DFT results

HSE06 run on α-quartz SiO2 in P3221, F on O's site next to interstitial F, charge -1, spin 1/2, about C1 symmetry, nucleus: F with 1 Si at 1.67 Å, part of the defect, 2.8 Å from the atom with the most spin (remark: this charge is never the stable one; in a test radical the isotropic part was over 25% off the all-electron value) finished: principal fluorine-19 hyperfine coupling closest to zero = 145 MHz, principal fluorine-19 hyperfine coupling of intermediate magnitude = 149 MHz, largest-magnitude ¹⁹F HFC tensor principal component = 347 MHz, core-polarisation correction to a_iso(¹⁹F) = -40.3 MHz